amorphous Al₂O₃ with 7.2 OH/nm², reaction MoF6 → MoF5* + F* at a full inhibitor layer of butylphosphonic acid (bound by BuPO3H2 + OH* → PC4H10O3* + H2O; 5.4 per nm²), less one molecule per cell,, supercell area 1.11 nm², p_gas = 10 Pa; transition-state theory on r²SCAN+rVV10 (remark: not checked against measurements; a higher saddle may lie on the way; an unconfirmed saddle; one patch of a glass that a learned potential made; the reference layer relaxed to a lower form; the slab has a lower form; with estimated vibrations); log10 of the rate constant from the adsorbed state in s⁻¹ at 400 °C: 3.2
bare Cu(111) slab, tris(acetylacetonato)rhodium adsorbed, surface cell area 1.48 nm²; transition-state theory on r²SCAN+rVV10 (remark: a lower, reacted state exists); activation energy for molecular desorption from the Arrhenius equation at 250 °C: 0.91 eV; log₁₀ of the Arrhenius prefactor for desorption of the intact molecule, in s⁻¹, at 250 °C: 19.3; log10 of the molecular desorption rate constant in s⁻¹ at 150 °C: 8.5; log10 of the molecular desorption rate constant in s⁻¹ at 250 °C: 10.5; log10 of the molecular desorption rate constant in s⁻¹ at 350 °C: 11.9; log10 of the molecular desorption rate constant in s⁻¹ at 450 °C: 12.9
amorphous SiO2 with 4.1 OH per nm², reaction [C6H6O3P]* + Ru(tmm)(CO)3 → [C6H6O3P]Ru(tmm)(CO)2* + CO (Ru(tmm)(CO)3 = tricarbonyl(trimethylenemethane)ruthenium) at a full inhibitor layer of phenylphosphonic acid (bound by PhPO3H2 + OH* → PC6H6O3* + H2O; 3.4 per nm²), less one molecule per cell,, 1.45 nm² cell, gas at 10 Pa; transition-state theory on r²SCAN+rVV10 (remark: not checked against measurements; an unconfirmed saddle; one patch of a glass that a learned potential made; the slab has a lower form; with estimated vibrations); Arrhenius parameter E_a for the rate constant from the adsorbed state at 250 °C: 1.70 eV; log10 of the frequency factor for reaction of the adsorbed molecule in s⁻¹ at 250 °C: 13.2; log10 of the rate constant from the adsorbed state in s⁻¹ at 250 °C: -3.2; common logarithm of the rate coefficient for the reverse process (per second) at 250 °C: 8.9; log10 of the reaction probability at 250 °C: -14.0
amorphous HfO2 with 6.7 OH per nm², reaction HfCl4 → HfCl3* + Cl* at a full inhibitor layer of HCOOH (bound by HCOOH + OH* → CHO2* + H2O; 6.7 per nm²), 1.19 nm² cell; rev-vdW-DF2//r²SCAN+rVV10 (remark: not checked against measurements; one patch of a glass that a learned potential made; other bonds change too); ΔE_r for forming the adsorbed products from the non-interacting reactants: 0.53 eV
H/Ge(100)-(2×1) at one H per dimer atom, reaction Ge-H* + MoO2Cl2 → Ge-Cl* + MoHO2Cl, surface cell area 1.28 nm²; optB88-vdW//r²SCAN+rVV10 (remark: not checked against measurements); ΔE_r for forming the adsorbed products from the non-interacting reactants: 0.06 eV; reaction energy to the fully separated products, referenced to the separated reactants: 0.58 eV; gaseous product desorption energy: 0.52 eV
amorphous WO3 with 4.1 OH per nm² (a model of tungsten's native oxide), reaction Mo(MeCp)(CO)2(NO) → Mo(CO)2(NO)* + MeCp* (Mo(MeCp)(CO)2(NO) = dicarbonyl(methylcyclopentadienyl)(nitrosyl)molybdenum), 1.46 nm² cell, gas at 10 Pa; transition-state theory on rev-vdW-DF2//r²SCAN+rVV10 (remark: this method missed its lab check on sticking probabilities; from a constrained structure, not a true saddle; one patch of a glass that a learned potential made; the product can fall back, so it assumes a further step that takes 1 s; with estimated vibrations); log₁₀ of the net reaction rate per surface site (s⁻¹) at 150 °C, side reactions ignored: -19.8; log₁₀ of the net reaction rate per surface site (s⁻¹) at 250 °C, side reactions ignored: -18.8; log₁₀ of the net reaction rate per surface site (s⁻¹) at 350 °C, side reactions ignored: -18.1; log₁₀ of the net reaction rate per surface site (s⁻¹) at 450 °C, side reactions ignored: -17.6
bare Ru(0001) versus aminated monoclinic HfO2(001), with 3.8 bridging NH2 and 3.8 bridging OH per nm², initial uptake of bis(ethylcyclopentadienyl)ruthenium with no inhibitor, precursor at 10 Pa; transition-state theory on rev-vdW-DF2//r²SCAN+rVV10 (no better than guessing on published processes) (remark: this method missed its lab check on sticking probabilities; first steps on ideal surfaces, not a film's selectivity; the slab has a lower form; this approach missed its lab check on selectivity; uptake on Ru(0001) may be too high; uptake on nitrided HfO2 may be too high); log10 of the uptake rate on Ru(0001) over that on nitrided HfO2 (150 °C): 22.8; log10 of the uptake rate on Ru(0001) over that on nitrided HfO2 (250 °C): 19.3; log10 of the uptake rate on Ru(0001) over that on nitrided HfO2 (350 °C): 17.0
OH-terminated hexagonal La₂O₃(0001) at a coverage of 10.0 OH nm⁻², reaction O-H* + MoCl5 → O-MoCl4* + HCl at a full inhibitor layer of butanethiol (bound by BuSH + OH* → C4H9S* + H2O; 5.8 per nm²), less one molecule per cell,, surface cell area 1.20 nm²; rev-vdW-DF2//r²SCAN+rVV10 (remark: not checked against measurements; the slab has a lower form; the surface has many forms, and lower ones may exist); reaction energy to the fully separated products, referenced to the separated reactants: -0.27 eV